Task: estimate the DFT (r2SCAN) result for HfTiSi2 (hafnium titanium silicide) [Pmn21, no. 31].
Answer: real part of the dielectric function at 633 nm 1.4 and absorptive part ε2 of the complex permittivity for 633 nm light 18

Q: What does DFT (r2SCAN) give for Pr3Ru2Ge2 (praseodymium ruthenium germanide) [Pbcm, no. 57]?
A: The electric field gradient Vzz at Ru is 15.1 ×10²¹ V/m², the EFG asymmetry parameter η at the Ru site is 0.44, the unsigned quadrupole coupling constant (QCC) of Ru is 168 MHz and the Ru NQR frequency ν_NQR (highest line) is 48.7 MHz.

Task: estimate the DFT (r2SCAN) result for Na2PdNpO6 [R-3].
Answer: per-atom electron population of the occupied O(2p) states 4.7 and DOS-weighted average of E − E_VBM over occupied O 2p states -2.57 eV

Q: What does DFT (r2SCAN) give for Zr3V3C [Fd-3m]?
A: The per-atom electron population of the occupied Zr(4d) states is 3.0, the normalized first moment of the occupied Zr 4d projected density of states about EF is -1.68 eV, the per-atom electron population of the occupied V(3d) states is 3.9, the normalized first moment of the occupied V 3d projected density of states about EF is -1.28 eV, the per-atom electron population of the occupied C(2p) states is 3.3 and the normalized first moment of the occupied C 2p projected density of states about EF is -2.81 eV.

Task: estimate the DFT (r2SCAN) result for SrZnMnSe3 (strontium zinc manganese selenide) [Cmcm, no. 63].
Answer: mean Bader atomic volume of strontium 19.6 Å3, mean Bader atomic volume of zinc 13.0 Å3, mean Bader atomic volume of manganese 12.9 Å3 and mean Bader atomic volume of selenium 32.3 Å3

Task: estimate the r2SCAN+U result for Sr9Ni7O21 (strontium nickel oxide) [P1, no. 1].
Answer: closest Ni–O contact distance 1.81 Å and closest Sr–O contact distance 2.38 Å

Task: estimate the r2SCAN+rVV10 result for RbAgMgS2 (rubidium silver magnesium sulfide) [Cmme, no. 67].
Answer: electron effective mass along b 0.40 m₀, electron effective mass along the a axis 0.45 m₀ and electron m* (∥ c) 0.77 m₀

Q: What does DFT (r2SCAN) give for Sr3Zn2Si3 (strontium zinc silicide) [Cmcm, no. 63]?
A: The unscreened plasma frequency is 2.18 eV, the rms Fermi velocity ⟨v_F²⟩^(1/2) is 2.88 ×10⁵ m/s, the ρλ is 38.1 ×10⁻¹⁶ Ω m², the lowest Drude plasma frequency is 1.51 eV, the highest plasma frequency ωp in any direction is 2.90 eV and the product of bulk resistivity and mean free path (ρ0λ) along the optimal axis is 26.7 ×10⁻¹⁶ Ω m².

Task: estimate the DFT (r2SCAN) result for YZnGa6 intermetallic [Cmmm, no. 65].
Answer: mass density 6.40 g/cm3

Task: estimate the DFT (r2SCAN) result for rock-salt dysprosium arsenide.
Answer: Dy 5d partial density of states at the Fermi level per eV per Dy atom 0.085, As 4s partial density of states at the Fermi level per eV per As atom 0.00 and As 4p partial density of states at the Fermi level per eV per As atom 0.077

Q: What does r2SCAN+rVV10 give for γ-PdCl2 [P21/c]?
A: The second-order elastic constant C46 is -0.3 GPa.

Q: What does DFT (r2SCAN) give for Hf2Ni7 intermetallic [C2/m, no. 12]?
A: The DOS at EF with SOC is 0.79 per eV per atom and the SOC-corrected cohesive energy is 5.32 eV/atom.

Q: What does DFT (r2SCAN) give for NaGdHgF6 [P3]?
A: The me* is 0.67 m₀.

Q: What does r2SCAN+rVV10 give for C15H20Cl2SiZr [P-1, no. 2]?
A: The calculated smallest direct band-gap energy Eg,dir is 3.12 eV.

Q: What does DFT (r2SCAN) give for La3MgAg4 intermetallic [P4/mmm, no. 123]?
A: The interband part of Im ε(ω) at a photon energy of 0.5 eV is 76, the interband part of Im ε(ω) at a photon energy of 0.75 eV is 53, the interband part of Im ε(ω) at a photon energy of 1 eV is 39, the interband part of Im ε(ω) at a photon energy of 1.25 eV is 23, the interband part of Im ε(ω) at a photon energy of 1.5 eV is 16 and the interband part of Im ε(ω) at a photon energy of 2 eV is 13.

Task: estimate the DFT (r2SCAN) result for IrSi3P3 [P21, no. 4].
Answer: second-order elastic constant C44 87.6 GPa, second-order elastic constant C55 104 GPa, second-order elastic constant C66 69.1 GPa, second-order elastic constant C15 -2.3 GPa, second-order elastic constant C25 -3.0 GPa and second-order elastic constant C35 -0.3 GPa

Q: What does r2SCAN+rVV10 give for La4Sb2AsP [P2/m, no. 10]?
A: The density of states at the Fermi level is 0.060 per eV per atom.

Task: estimate the DFT (r2SCAN) result for MnTi3S6 (manganese titanium sulfide) [P-31c, no. 163].
Answer: Pugh's ratio B/G 1.28, P-wave velocity VP 5.72 km s⁻¹, transverse speed of sound 3.54 km s⁻¹, average sound speed v_avg 3.90 km s⁻¹, characteristic Debye temperature Θ 441 K and κ_min 1.0 W/(m K)

Q: What does hybrid DFT (HSE06) give for Na4MnCr3Se8 (sodium manganese chromium selenide) [R-3m, no. 166]?
A: The calculated band gap in one spin channel is 2.69 eV.

Task: estimate the hybrid DFT (HSE06) result for Mg2IBr3 [P-3m1].
Answer: calculated smallest direct band-gap energy Eg,dir 5.28 eV, calculated Eg^SOC 5.00 eV and calculated minimum vertical band gap in the presence of SOC 5.00 eV

Q: What does DFT (r2SCAN) give for Sm2US5 [Pnma]?
A: The mean Bader atomic volume of samarium is 17.5 Å3, the mean Bader atomic volume of uranium is 18.6 Å3 and the mean Bader atomic volume of sulfur is 25.0 Å3.

Task: estimate the r2SCAN+rVV10 result for Rb2ZrI4Br2 [I4/mmm, no. 139].
Answer: energy above the convex hull 8 meV/atom, E_coh per atom 3.37 eV/atom, mass density 4.38 g/cm3 and spin-orbit-corrected formation energy per atom -1.537 eV/atom

Task: estimate the DFT (r2SCAN) result for PtAsTe [P213, no. 198] (remark: metallic, and in good metals electrons carry most of the heat).
Answer: Pugh's ratio B/G 2.46, P-wave velocity VP 4.15 km s⁻¹, transverse speed of sound 2.13 km s⁻¹, average sound speed v_avg 2.39 km s⁻¹, characteristic Debye temperature Θ 256 K and κ_min 0.61 W/(m K)

Q: What does DFT (r2SCAN) give for La2Fe5Co12 intermetallic [R-3m, no. 166]?
A: The unscreened plasma frequency is 2.98 eV, the rms Fermi velocity ⟨v_F²⟩^(1/2) is 2.41 ×10⁵ m/s, the ρλ is 20.4 ×10⁻¹⁶ Ω m², the lowest Drude plasma frequency is 2.95 eV, the highest plasma frequency ωp in any direction is 2.99 eV and the product of bulk resistivity and mean free path (ρ0λ) along the optimal axis is 20.0 ×10⁻¹⁶ Ω m².

Q: What does DFT (r2SCAN) give for Sr5In6 [P-6m2]?
A: The unscreened plasma frequency is 2.73 eV, the rms Fermi velocity ⟨v_F²⟩^(1/2) is 4.83 ×10⁵ m/s, the ρλ is 34.2 ×10⁻¹⁶ Ω m², the lowest Drude plasma frequency is 2.63 eV, the highest plasma frequency ωp in any direction is 2.77 eV and the product of bulk resistivity and mean free path (ρ0λ) along the optimal axis is 33.5 ×10⁻¹⁶ Ω m².

Q: What does DFT (r2SCAN) give for Bi6CdO4(PO4)4 [P-1, no. 2]?
A: The cell volume per atom is 13.5 Å³/atom.

Task: estimate the DFT (r2SCAN) result for SrAgAs [P-62m].
Answer: wavelength of the reflectance dip 640 nm and reflectance R(λ_dip) 35 %

Task: estimate the DFT (r2SCAN) result for SrPd4Sn2 intermetallic [P42/mnm, no. 136].
Answer: unsigned quadrupole coupling constant (QCC) of Pd 50.6 MHz, Pd NQR frequency ν_NQR (highest line) 15.1 MHz, electric field gradient Vzz at Sn 8.05 ×10²¹ V/m² and EFG asymmetry parameter η at the Sn site 0.06

Task: estimate the DFT (r2SCAN) result for TaNb2Pd [P4mm].
Answer: unscreened plasma frequency 5.04 eV, rms Fermi velocity ⟨v_F²⟩^(1/2) 4.08 ×10⁵ m/s, ρλ 8.58 ×10⁻¹⁶ Ω m², lowest Drude plasma frequency 4.81 eV, highest plasma frequency ωp in any direction 5.15 eV and product of bulk resistivity and mean free path (ρ0λ) along the optimal axis 8.04 ×10⁻¹⁶ Ω m²

Task: estimate the r2SCAN+U result for CeAc2CoO6 [P21/c].
Answer: electric field gradient Vzz at Co 9.43 ×10²¹ V/m², EFG asymmetry parameter η at the Co site 0.38, unsigned quadrupole coupling constant (QCC) of Co 95.7 MHz, Co NQR frequency ν_NQR (highest line) 20.2 MHz, electric field gradient Vzz at Ac -27.1 ×10²¹ V/m² and EFG asymmetry parameter η at the Ac site 0.33

Q: What does r2SCAN+rVV10 give for Rb6Au3IBr2 [C2/m, no. 12]?
A: The per-atom electron population of the occupied Rb(4p) states is 6.0, the DOS-weighted average of E − E_VBM over occupied Rb 4p states is -9.81 eV, the per-atom electron population of the occupied Au(5d) states is 10, the DOS-weighted average of E − E_VBM over occupied Au 5d states is -1.07 eV, the per-atom electron population of the occupied I(5p) states is 5.7 and the DOS-weighted average of E − E_VBM over occupied I 5p states is -1.00 eV.

Q: What does DFT (r2SCAN) give for Au8In2Sb (gold indium antimonide) [P-1, no. 2]?
A: The per-atom electron population of the occupied Au(5d) states is 9.7, the normalized first moment of the occupied Au 5d projected density of states about EF is -4.41 eV, the per-atom electron population of the occupied In(5s) states is 1.3, the normalized first moment of the occupied In 5s projected density of states about EF is -5.88 eV, the per-atom electron population of the occupied In(5p) states is 2.1 and the normalized first moment of the occupied In 5p projected density of states about EF is -3.81 eV.